formula	symmetry	functional	mean separation ⟨d⟩ between palladium and its 9 closest neighbors [Å]
PdPt₂Pb₇	Fmm2, No. 42	DFT (r2SCAN)	2.983